* MoO2I2* + AlH2* → AlH2I* + MoO2I* on Mo(110): rev-vdW-DF2 (remark: this method puts whole depositions too far uphill; a bond is so stretched that an adsorbate may be little more than its pieces) reaction energy (each species adsorbed separately) -0.16 eV
* reaction RuO(EtCp)* → Ru(EtCp)* + O* on Ru(0001): rev-vdW-DF2 (remark: this method puts whole depositions too far uphill) reaction energy (each species adsorbed separately) -0.62 eV